Formula; System; Theory; Remark; Result
α-cristobalite SiO2(101) with single silanols (one OH per surface Si) at 4.9 per nm²; "reaction O-InEt2* + O3 → O-InEt(OOOEt)* (oxidant's insertion; following O-H* + InEt3 → O-InEt2* + C2H6; the grafted In is bonded to one O and one OH of the surface), lateral cell area of 1.63 nm²"; transition-state theory on r2SCAN+rVV10; "not checked against measurements; an electron probably moves on adsorption; its electronic state is in doubt; one determinant describes ozone poorly; the surface has already gained unpaired spins"; "log₁₀ of the first-order rate constant for reaction from the adsorbed state, in s⁻¹, at 100 °C 10.1; log₁₀ of the first-order rate constant for reaction from the adsorbed state, in s⁻¹, at 200 °C 10.6; log₁₀ of the first-order rate constant for reaction from the adsorbed state, in s⁻¹, at 300 °C 10.8; log₁₀ of the first-order rate constant for reaction from the adsorbed state, in s⁻¹, at 400 °C 11.1"
Ge(111):H (1 H per top Ge); etch step (*Ge)SiHF2 → *GeH + SiF2(g) (SiF2 leaving), 1.25 nm² slab model; transition-state theory on r2SCAN+rVV10; this method missed its lab check on barriers; "log10 of the barrier-crossing rate constant in s⁻¹ at 25 °C -26.8; log10 of the barrier-crossing rate constant in s⁻¹ at 250 °C -9.7; log10 of the barrier-crossing rate constant in s⁻¹ at 600 °C -0.5"
β-phase Si3N4 (0001) surface functionalized with NH2 at 6.0 groups/nm² and NH at 6.0 groups/nm²; "etch step (*N)2(*NH)SiF + HF(g) + H2O(g) → (*N)2SiF2···*NH2 + H2O(g) (HF adding across the Si-N back bond (to *NH), with H2O as the proton's relay; biaxially strained by -2%), 1.44 nm² slab model"; transition-state theory on rev-vdW-DF2//r2SCAN+rVV10; "r2SCAN+rVV10 missed its lab check on barriers; other bonds change too; the products lie above the transition state"; "base-10 logarithm of the first-order rate constant in s⁻¹ for reaction of the adsorbed reactant at 25 °C -9.6; base-10 logarithm of the first-order rate constant in s⁻¹ for reaction of the adsorbed reactant at 250 °C -0.2; base-10 logarithm of the first-order rate constant in s⁻¹ for reaction of the adsorbed reactant at 600 °C 4.7"
α-Al2O3(0001) bearing 15.3 bridging OH per nm² (hydroxylated); "reaction O-H* + O-Al(NMe2)2* → (O)2Al(NMe2)* + HNMe2 (later ligand exchange; following O-H* + Al(NMe2)3 → O-Al(NMe2)2* + HNMe2; the grafted Al is bonded to one O and one OH of the surface), lateral cell size 1.37 nm²"; transition-state theory on rev-vdW-DF2//r2SCAN+rVV10; "r2SCAN+rVV10 missed its lab check on barriers; the products lie above the transition state"; "log₁₀ of the barrier-crossing rate constant (s⁻¹) starting from the initial state at 100 °C 9.2; log₁₀ of the barrier-crossing rate constant (s⁻¹) starting from the initial state at 200 °C 9.9; log₁₀ of the barrier-crossing rate constant (s⁻¹) starting from the initial state at 300 °C 10.3; log₁₀ of the barrier-crossing rate constant (s⁻¹) starting from the initial state at 400 °C 10.6"